{"formula": "MgCO3", "sg": "P321, no. 150", "case": "at 600 K", "xc": "r²SCAN", "lattice thermal conductivity (a) [W/(m K)]": 5.1, "lattice thermal conductivity (b) [W/(m K)]": 5.1, "lattice thermal conductivity (c) [W/(m K)]": 4.2}